First-principles data

Q: What does transition-state theory on HSE06-D3(BJ)//r2SCAN+rVV10 with a ωB97M-V cluster correction give for the reaction Sn-O-H* + InMe3 → Sn-O-InMe2* + CH4 (next cycle's ligand exchange; following O-H* + SnCl4 → O-SnCl3* + HCl and then O-SnCl3* + H2O → O-SnCl2(OH)* + HCl and then O-SnCl2(OH)* + H2O → O-SnCl(OH)2* + HCl and then O-SnCl(OH)2* + H2O → O-Sn(OH)3* + HCl; the grafted Sn is bonded to one O and one OH of the surface) on α-cristobalite SiO2(101) with 4.9 single silanols per nm² (1.63 nm² cell) (remark: r2SCAN+rVV10 missed its lab check on barriers; other bonds change too; the starting surface has a lower form)?
A: The base-10 logarithm of the forward reaction rate constant (s⁻¹) from the adsorbed complex at 400 °C is 5.9.

Task: estimate the transition-state theory on HSE06-D3(BJ)//r2SCAN+rVV10 result for the etch step (*N)SiF3 + HF(g) + NH3(g) → *NH + NH3(g) + SiF4(g) (HF breaking the last Si-N back bond, with NH3 as the proton's relay; once the site has reacted with 2 HF; the site also has a dative bond to *NH2) on (10$\bar{1}$0) face of beta-Si$_3$N$_4$ carrying 4.5 NH$_2$ and 4.5 NH groups per square nanometer (in-plane cell area of 1.32 nm²) (remark: r2SCAN+rVV10 missed its lab check on barriers; the products lie above the transition state).
Answer: log10 k (k in s⁻¹, reaction from the adsorbed state, 25 °C) -6.3, log10 k (k in s⁻¹, reaction from the adsorbed state, 250 °C) 1.5 and log10 k (k in s⁻¹, reaction from the adsorbed state, 600 °C) 5.6

Q: What does transition-state theory on HSE06-D3(BJ)//r2SCAN+rVV10 give for the reaction H2O(g) → OH* + H* (dissociative adsorption) at facing atoms of two dimer rows (bare Si and bare Si) on clean Si(001)-2×1 (2.36 nm² cell) (remark: r2SCAN+rVV10 missed its lab check on barriers; a state with two lone dangling bonds may have a lower, spin-polarized form)?
A: The base-10 logarithm of the forward reaction rate constant (s⁻¹) from the adsorbed complex at 800 °C is 9.1 and the base-10 logarithm of the forward reaction rate constant (s⁻¹) from the adsorbed complex at 1000 °C is 9.7.